We ran r2SCAN on K3Cu2RhF9 (P-3m1) and found that its magnetic moment per atom is 0.07 μB per atom.

When Ni₂SbTe₃ (C2/m) is calculated with r2SCAN, the elastic shear modulus is 18.7 GPa, the elastic modulus is 49.1 GPa, the transverse contraction ratio is 0.31, the crystallographic density Dx is 7.51 g/cc, the bulk modulus is 37.9 GPa and the universal anisotropy index A^U is 2.3.